Calculations on UAmO4 in #166 with r2SCAN+U shifted to the HSE06 gap yield a calculated absorption onset relative to the band gap of 0.66 eV, a threshold energy for direct absorption of 10 per micrometer of 2.74 eV, a direct contribution to the absorption coefficient at 589 nm of 0.00 per μm and a maximum theoretical PV efficiency for a 0.5-micrometer-thick absorber (direct absorption only) of 7.8 %.